{"compound": "amorphous Ga-Zn mixed oxide with a molar Ga-to-Zn ratio of 1:2", "system": "O atom (bonded to 1 Ga and 2 Zn; 2.98 Å from the defect) (the higher in coupling of 2 such) at an O vacancy with one H 4.0 Å away (charge -1; as H on metal; the missing O was bonded to 1 Ga and 2 Zn; the metals nearest to the vacant site are Zn at 1.4 Å, Zn at 1.7 Å, Ga at 2.1 Å, Ga at 3.1 Å and Zn at 3.2 Å)", "method": "LAK on r2SCAN geometries", "remark": "such values missed their lab check; a learned potential made the glass; metals trap two of the electrons, and in HSE06 such forms are almost never as stable as charge +1", "quadrupole coupling C_Q of ¹⁷O [MHz]": 3.89}
{"compound": "amorphous In-Ga mixed oxide with a molar In-to-Ga ratio of 1:2", "system": "O atom (bonded to 1 In and 2 Ga; 2.68 Å from the defect) at interstitial H (charge +1; as a hydroxyl; nearest metals Ga at 2.4 Å, Ga at 2.5 Å, In at 2.5 Å, Ga at 2.6 Å and In at 2.8 Å)", "method": "LAK on r2SCAN geometries", "remark": "such values missed their lab check; a learned potential made the glass", "quadrupole coupling C_Q of ¹⁷O [MHz]": 5.22}
{"compound": "In-Ga-Zn oxide (amorphous, 2:1:2 metal atomic ratio)", "system": "O atom (bonded to 1 Ga and 2 Zn; 3.44 Å from the defect) at an O vacancy (charge 0; the missing O was bonded to 2 In and 1 Zn; nearest metals In at 1.7 Å, In at 1.9 Å, Zn at 2.0 Å, Zn at 2.9 Å and Ga at 3.6 Å)", "method": "HSE06 on r2SCAN geometries", "remark": "such values missed their lab check; a learned potential made the glass", "quadrupole coupling C_Q of ¹⁷O [MHz]": 4.36}
{"compound": "amorphous In-Ga mixed oxide with a molar In-to-Ga ratio of 3:1", "system": "O atom (bonded to 3 In and 1 Ga; 3.91 Å from the defect) at interstitial H (charge +1; as a hydroxyl; nearest metals In at 2.6 Å, Ga at 2.6 Å, Ga at 2.7 Å, In at 2.9 Å and In at 2.9 Å)", "method": "HSE06 on r2SCAN geometries", "remark": "such values missed their lab check; a learned potential made the glass", "quadrupole coupling C_Q of ¹⁷O [MHz]": -2.11}
{"compound": "In-Ga-Zn oxide (amorphous, 10:1:1 metal atomic ratio)", "system": "O atom (bonded to 3 In; to 4 In without the defect; 2.38 Å from the defect) at an O vacancy (charge +2; the missing O was bonded to 4 In; nearest metals In at 2.1 Å, In at 2.2 Å, In at 2.5 Å, In at 2.6 Å and Zn at 3.4 Å)", "method": "LAK on r2SCAN geometries", "remark": "such values missed their lab check; a learned potential made the glass", "quadrupole coupling C_Q of ¹⁷O [MHz]": 4.66}
{"compound": "In-Ga-Zn oxide (amorphous, 1:4:1 metal atomic ratio)", "system": "O atom (bonded to 2 In and 1 Ga; 3.52 Å from the defect) at an O vacancy holding one H (charge -1; as H on metal; the missing O was bonded to 2 Ga and 1 Zn; nearest metals Ga at 1.5 Å, Ga at 1.5 Å, Zn at 2.1 Å, Zn at 3.5 Å and Zn at 3.6 Å)", "method": "LAK on r2SCAN geometries", "remark": "such values missed their lab check; a learned potential made the glass; metals trap two of the electrons, and in HSE06 such forms are almost never as stable as charge +1", "quadrupole coupling C_Q of ¹⁷O [MHz]": 5.07}
{"compound": "amorphous In-Ga-Zn oxide (In:Ga:Zn = 3:2:1)", "system": "O atom (bonded to 2 In and 2 Zn; 3.80 Å from the defect) at an O vacancy (charge 0; the missing O was bonded to 2 In, 1 Ga and 1 Zn; nearest metals In at 1.7 Å, Ga at 1.8 Å, Zn at 2.2 Å, In at 2.4 Å and In at 3.4 Å)", "method": "HSE06 on r2SCAN geometries", "remark": "such values missed their lab check; a learned potential made the glass", "quadrupole coupling C_Q of ¹⁷O [MHz]": -1.81}
{"compound": "In-Ga-Zn oxide (amorphous, 1:2:1 metal atomic ratio)", "system": "O atom (bonded to 1 In, 1 Ga and 2 Zn; 2.63 Å from the defect) at an O vacancy (charge 0; the missing O was bonded to 2 In and 1 Ga; nearest metals Zn at 1.5 Å, Ga at 1.8 Å, In at 2.2 Å, In at 2.4 Å and In at 3.7 Å)", "method": "HSE06 on r2SCAN geometries", "remark": "such values missed their lab check; a learned potential made the glass", "quadrupole coupling C_Q of ¹⁷O [MHz]": -4.95}